Calculated properties

Formula  Symmetry  System  Functional  Remark  Result  measured
Be3Hf2O7  P-421m  -  r2SCAN  -  volume 9.1 Å³/atom  -
Cs<sub>12</sub>As<sub>4</sub>Se<sub>11</sub>  #1  -  HSE06+D3  -  computed band gap 1.65 eV  -
CaTiTeO<sub>6</sub>  #149  -  r2SCAN  -  density 4.48 g/cm³; energy above competing phases -26 meV/atom; cohesive energy 5.34 eV/atom  -
CaIn<sub>2</sub>TeSe<sub>6</sub>  #12  -  r²SCAN+rVV10  -  shear modulus 22 GPa; Young's modulus 55 GPa  -
Nd<sub>2</sub>Bi<sub>2</sub>Ti<sub>3</sub>O<sub>12</sub>  #41  -  HSE06  4f levels left out  computed band gap 3.66 eV  Nd2Bi2Ti3O12 (phase not stated): optical gap = 4.13 eV (film)
Zr<sub>2</sub>N<sub>2</sub>Te  #62  -  r²SCAN+rVV10  -  volume 16.3 Å³/atom  -
Ge<sub>2</sub>Sb  #12  -  r2SCAN  -  volume 27.8 Å³/atom  -
ZrAu  P4/mmm  -  r2SCAN  -  formation energy -0.34 eV/atom  -
AgReO<sub>3</sub>  #216  -  r2SCAN  -  net magnetic moment 0.30 μB/atom  -
(112) GaAlSb<sub>2</sub> surface  #115  -  r2SCAN  -  adsorption energy of whole NH3 in r2SCAN -1.45 eV  -
Li<sub>2</sub>NiCoO<sub>4</sub>  #2  -  r²SCAN+U  -  lead of parallel spins over the best other order -5 meV per magnetic atom  -
Ba2ZnO2Te  P4/mmm  -  HSE06  -  computed least direct gap 0.88 eV; density 6.25 g/cm³; energy above competing phases 90 meV/atom  -
MgBeGaF<sub>7</sub>  #198  -  HSE06  -  volume 14.6 Å³/atom  -
Li<sub>2</sub>SrS<sub>2</sub>  #164  -  r²SCAN+rVV10  -  bulk modulus 47 GPa  -
Eu3Sc4O9  R3  -  r2SCAN  -  net magnetic moment 1.31 μB/atom  -
Ti<sub>7</sub>MoN<sub>8</sub>  #123  -  r2SCAN  -  formation energy -1.72 eV/atom  -
Bi2TiO5  Cmc21  -  HSE06  -  computed least direct gap 3.88 eV; computed band gap with spin-orbit coupling 3.60 eV  -
GeSiSe<sub>3</sub>  #14  -  r²SCAN+D4  -  shear modulus 13 GPa; Young's modulus 32 GPa  -
SmYV<sub>2</sub>O<sub>6</sub>  #11  -  r2SCAN  -  shear modulus 80 GPa; Young's modulus 210 GPa  -
Ti<sub>3</sub>TaC<sub>3</sub>Sb<sub>2</sub>  #11  -  r2SCAN  -  formation energy -0.76 eV/atom  -
TaMoCN  #25  start: r²SCAN  G0W0 from r²SCAN  -  quasiparticle weight Z at the Fermi level by G0W0 from r2SCAN 0.73; narrowing of the bands at the Fermi level by G0W0 from r2SCAN -6 %; occupied bandwidth by G0W0 from r2SCAN 8.64 eV  -
Cu5O5N  P-1  (02-1) surface  r²SCAN+U+rVV10  perhaps lowered by a distortion  surface energy 1.53 J/m2  -
(010) Sr<sub>2</sub>Ca<sub>3</sub>C<sub>3</sub>P<sub>2</sub> surface  #62  -  r2SCAN  on (010), with the saddle 0.67 eV below the gas  barrier to splitting gaseous NH3 in r2SCAN 0.00 eV  -
L21 LaAg<sub>2</sub>In  -  -  PBEsol  -  computed band gap 0.00 eV  -